{"formula": "amorphous Si3N4 with 4.3 NH2 and 4.3 NH per nm²", "case": "(cyclopentadienyl)tris(dimethylamido)hafnium adsorbed on a full inhibitor layer of 2,2,6,6-tetramethyl-3,5-heptanedione (enol) (bound by Hthd + NH2* → C11H19O2* + NH3; 1.7 per nm²), 1.16 nm² cell", "xc": "ωB97M-V//r²SCAN+rVV10", "remark": "not checked against measurements; one patch of a glass that a learned potential made; the slab has a lower form", "adsorption energy for molecular (undissociated) adsorption, negative if favourable [eV]": -0.86}